Simulation summary

Within r2SCAN+U, Mn2VOF5 in Pmn2_1 (remark: the magnetic order is undecided) is found to have a largest atomic moment of 4.14 μB, a magnetisation of 0.21 T and a lead of parallel spins over the best other order of -12 meV per magnetic atom.
Within r²SCAN, AgHfBS4 in Cmcm is found to have an energy of formation of -0.82 eV per atom.
PdCrO2 in R-3m was studied in r2SCAN+U, where its bulk modulus equals 189 GPa.
GdMgTl in P6_3mc was studied in r²SCAN, where its lowest plasma frequency of any direction equals 1.92 eV, its highest plasma frequency of any direction equals 2.11 eV, its root-mean-square Fermi velocity equals 4.11 10⁵ m/s, its resistivity times mean free path equals 53.7 10⁻¹⁶ Ω m², its resistivity times mean free path, along the best axis equals 53.2 10⁻¹⁶ Ω m² and its resistivity times mean free path, along the worst axis equals 54.8 10⁻¹⁶ Ω m².
Li5Tm3Mg2N6 in C2 was studied in r²SCAN, where its volume equals 10.9 Å³ per atom.
ThMnRhP2 in P4_2/mmc was studied in r²SCAN, where its net moment equals 0.00 μB per atom.
BaHfWO6 in P312 was studied in PBE0, where its calculated least direct gap equals 5.68 eV, its density equals 6.95 g/cm³ and its energy above competing phases equals 78 meV/atom.
Within r²SCAN, ZnSO4 in P3_121 is found to have an energy of formation of -1.56 eV per atom. In the lab, ZnSO4 (phase not stated) shows a formation enthalpy of -982.8 kJ/mol, or -1.698 eV/atom (298 K, anhydrous).
Within PBE, Ta5Nb5B7C3 in Amm2 is found to have a net moment of 0.00 μB per atom.
RbNa2Zn3As3 in P6_322 was studied in r²SCAN, where its energy of formation equals -0.51 eV per atom.
PtSnBr6Cl2 in P1 was studied in vdW-DF-cx, where its net moment equals 0.00 μB per atom.
NiF3 in R-3 was studied in r2SCAN+rVV10, where its largest atomic moment equals 1.57 μB, its magnetisation equals 0.28 T and its lead of parallel spins over the best other order equals 11 meV per magnetic atom.